PBE run on W6PS5Se6, ultrathin sheet, pair arrangement: intermediate (remark: doubtful) finished: electron affinity = 5.0 eV
PBE run on NiCuAl3(11-20) surface [No. 156], d_slab = 6.1 Å finished: DOS within ~0.2 eV of EF = 0.361 states/eV per atom